When a nearest-neighbor H_i–Hf_Y pair in C-type yttrium oxide (charge +1, spin 1/2, on the Y site with 6 O at a mean 2.28 Å, about C1 symmetry, nucleus: Y with 6 O at 2.26 to 2.33 Å and 1 H at 2.41 Å, 2.41 Å from the atom with the most spin) is calculated with PBEsol on HSE06 geometries (remark: this charge is never the stable one), the Voronoi atomic spin population ρ is -0.002 electrons.